Calculated properties

As measured, FeLaO3 (Pnma) has an ordered moment of 4.6 μB (for Fe). We ran optB86b-vdW on rhombohedral FeLaO3 and found that its density of states within about 0.2 eV of the Fermi energy is 0.679 states/eV per atom, its electron spin polarization in an energy window around EF is -52.85 % and its max. atomic spin moment ms is 2.978 Bohr magnetons.

When BaAuAs [P-6m2] is calculated with DFT (r2SCAN), the density of states within about 0.2 eV of the Fermi energy is 0.088 states/eV per atom.

When SrMn2Sb2 [P-3m1] (+2% biaxial strain in the (0001) plane, other dimensions held) is calculated with r2SCAN+SOC (remark: not the ground state), the density of states within about 0.2 eV of the Fermi energy is 0.507 states/eV per atom, the max. atomic spin moment ms is 4.148 Bohr magnetons and the largest absolute orbital contribution to an atom's magnetic moment is 0.019 Bohr magnetons.

We ran WC on Nb2MoCN2 [I4/mmm, no. 139] and found that its density of states within about 0.2 eV of the Fermi energy is 0.557 states/eV per atom.

When GaZr2N [P63/mmc, no. 194] (on the lattice of Ti2GaN) is calculated with BLYP, the density of states within about 0.2 eV of the Fermi energy is 0.259 states/eV per atom.

We ran hybrid DFT (HSE06) on V2TaSiC4 [P3m1, no. 156] (+2% biaxial strain in the (10-10) plane, other dimensions held) and found that its density of states within about 0.2 eV of the Fermi energy is 0.428 states/eV per atom, its E_strained − E_unstrained is 14.45 meV/atom and its average in-plane normal stress (+ tensile, − compressive) is 9.547 GPa.

We ran DFT (r2SCAN) on Cu3AsS2Se2 [C2] and found that its density of states within about 0.2 eV of the Fermi energy is 0.166 states/eV per atom.

We ran optB86b-vdW on WAl2 [Cmcm] (at 3 GPa) and found that its density of states within about 0.2 eV of the Fermi energy is 0.263 states/eV per atom.